Si on La's site next to interstitial H in hexagonal La2O3 (P-3m1) (charge +2) was studied in DFT-r2SCAN, where its Bader charge of O (one atom 1.4 Å from the defect's centre) equals -1.56 e, its Bader charge of O (one atom 1.5 Å from the defect's centre) equals -1.56 e, its Bader charge of O (one atom 2.2 Å from the defect's centre) equals -1.41 e, its Bader charge of O (one atom 2.5 Å from the defect's centre) equals -1.56 e, its Bader charge of O (one atom 2.7 Å from the defect's centre) equals -1.53 e and its Bader charge of La (one atom 3.2 Å from the defect's centre) equals 2.11 e.
Within optB88-vdW//rev-vdW-DF2, CH₃N(CH₃)CH₂CH₂NCH on Al-terminated Ni₂Al₃(101̄1) (remark: the same calculation in rev-vdW-DF2 missed its lab check) is found to have a formation energy (against CH4(g), NH3(g) and H2(g)) of 3.06 eV.
Within DFT-r2SCAN, an unsupported 0.52-nm-thick nanosheet with (010) faces, made of orthorhombic PdSi (Pnma, No. 62) (decomposed using atomic-sphere projections, conduction along [100] at 300 K, film of 3 atomic planes) is found to have a share of the ballistic conductance (layer 1 from the top, Pd/Si) of 35.5 % and a share of the ballistic conductance (layer 2 from the top, Pd/Si) of 29.0 %.
Within DFT-r2SCAN, substitutional N on the O site (NO) in c-In₂O₃ (spin magnetic moments of 1 and 0 μB in charge states 0 and -1, respectively) (remark: the host also self-traps holes; from an extrapolated curve; such barriers missed their lab check, and real ones can be far lower) is found to have a classical capture barrier from the configuration-coordinate curves (hole capture at charge -1) of 0.14 eV.
The ligand transfer F* + Hhfac → hfac* + HF, which hands hfac to a top Sn atom (originally bonded to 6 F) on SnF₄ surface with (001) orientation (simulation cell with a 1.65 nm² cross-section parallel to the surface) was studied in ωB97M-V//r2SCAN+rVV10 (remark: not checked against measurements), where its adsorption energy before reaction (negative if bound) equals -0.64 eV, its reaction energy (from the separated reactants to the separated products) equals -0.04 eV, its reaction energy (from the separated reactants to the adsorbed products, before desorption) equals -0.11 eV and its desorption energy of the gaseous product equals 0.07 eV.
A pair made of substitutional As on the Si site and a N interstitial (As_Si–Nᵢ) in 4H-SiC (4H polytype, charge 0, C1 symmetry, local vibrational mode: the 2nd highest of 2) was studied in RPBE at r2SCAN's lattice (remark: may lie within the host's longitudinal optical band), where its harmonic wavenumber equals 964 cm-1.
Al,Ti-codoped polar orthorhombic (Pca2_1) Hf₀.₅Zr₀.₅O₂ with Al on 6.25% and Ti on 3.12% of the cation sites and compensating vacancies on 1.56% of the O sites (σ = 0, single SQS configuration, Zr₁₅Hf₁₄Al₂TiO₆₃) was studied in r2SCAN+rVV10, where its density equals 7.792 g/cm³ and its effective polar phonon frequency equals 285 cm-1.
Within PBEsol ΔSCF on r2SCAN+rVV10 geometries, a Nb atom (bonded to 5 Cl, and to Ni of the surface) of intact adsorbed NbCl5 on NiAl(110) (clean surface) (at a coverage of 1.08/nm²) (remark: its lab check passed, but had no case like this; its calibration, in a metal, may not carry over; about the mean of a spin-split line; less sure for a transition metal in a compound) is found to have a core-level Nb 3d5/2 binding energy (from the Fermi level, calibrated to one measured line) of 204.11 eV.
Within DFT-r2SCAN, Hg on Ga's site in zinc-blende GaP (F-43m) (in its lowest form at each charge) (remark: not checked against measurements) is found to have a relaxation volume (charge 0) of 8.5 Å³, a slope of the formation energy with tensile biaxial strain in the (001) plane (charge 0) of -53 meV/%, a slope of the formation energy with tensile strain under uniaxial stress along [110] (charge 0, minimum over orientations) of -49 meV/% and a slope of the formation energy with tensile strain under uniaxial stress along [110] (charge 0, maximum over orientations) of -3 meV/%.
an O vacancy with added NH near the interface of Al2O3 on GaN(0001) (0.8 Å from the Ga-face GaN (0001) interface (interface 1) into the amorphous Al₂O₃) was studied in DFT-HSE06 (remark: one site in one model; a lower structure may be missing; not checked against measurements), where its binding energy (positive if bound) relative to a free NH radical (Fermi level at the VBM of GaN) equals 2.01 eV and its binding energy (positive if bound) relative to a free NH radical (Fermi level at mid-gap of GaN) equals 5.22 eV.
Within DFT-HSE06, Gd,Ti-codoped polar orthorhombic (Pca2_1) Hf₀.₅Zr₀.₅O₂ with Gd on 6.25% and Ti on 3.12% of the cation sites and compensating vacancies on 1.56% of the O sites (σ = 0, single SQS configuration, Zr₁₅Hf₁₄Gd₂TiO₆₃) (remark: not checked against measurements) is found to have a lattice constant a of 5.263 Å, a lattice constant b of 5.075 Å and a lattice constant c of 5.102 Å.
Within r2SCAN ΔSCF on r2SCAN+rVV10 geometries, an O atom (in Cl2OW; bonded to W, and to Si and Co of the surface) of reacted WOCl4 (split into Cl2OW (on Co and Si), Cl (on Si) and Cl (on Co and Si)) on bare CoSi2(111), ending in a Si-Co-Si trilayer (coverage 0.91 per nm²) (remark: not checked against measurements; other products may be lower) is found to have a core-level O 1s binding-energy shift (relative to O bonded to W in gaseous WOCl4, after adding the adsorbate-free surface's work function) of -2.78 eV, an initial-state part of the O 1s shift (relative to O bonded to W in gaseous WOCl4, after adding the adsorbate-free surface's work function) of -0.81 eV and a final-state (screening) part of the O 1s shift (relative to O bonded to W in gaseous WOCl4, after adding the adsorbate-free surface's work function) of -1.97 eV.